Simulation summary

When a neutral $\mathrm{V_{Zn}}$ center (next to 4 Ir and 8 Zn) in IrAu$_{2}$Zn$_{5}$ [C2/m] (32-site supercell, all Δμ = 0 relative to the elemental phases) is calculated with vdW-DF2 (remark: doubtful: it includes the strain energy of another functional's geometry), the formation enthalpy is -1.3 eV.